Task: estimate the rev-vdW-DF2//r2SCAN+rVV10 result for the reaction [C2H3O2]* + Ru(acac)3 → acac* + [C2H3O2]Ru(acac)2* (Ru(acac)3 = tris(acetylacetonato)ruthenium) at a full inhibitor layer of acetic acid (bound by AcOH → C2H3O2* + ½ H2; 7.6 per nm²) on bare Ru(0001) (1.57 nm² cell) (remark: not checked against measurements; a structure isn't fully relaxed; a surface atom is drawn up, over an unknown barrier; from a constrained structure, not a true saddle; its electronic state is in doubt).
Answer: TS energy relative to separated reactants 5.99 eV and energy barrier with respect to the adsorbed state 6.56 eV

Task: estimate the optB88-vdW//r2SCAN+rVV10 result for the reaction Ru(EtCp)(NC4H4) → C11H12NRu* + H* (by C-H scission, on the surface's metal atoms; Ru(EtCp)(NC4H4) = (ethylcyclopentadienyl)(pyrrolyl)ruthenium) at a full inhibitor layer of butanethiol (bound by BuSH → C4H9S* + ½ H2; 5.6 per nm²), less one molecule per cell, on pristine (100) surface of TiN (in-plane cell area 1.78 nm²) (remark: not checked against measurements; from a constrained structure, not a true saddle; the reference layer relaxed to a lower form).
Answer: TS energy relative to separated reactants 3.84 eV, energy barrier with respect to the adsorbed state 4.57 eV and E$_{TS}$(inhibited) − E$_{TS}$(uninhibited), each at its best site 4.42 eV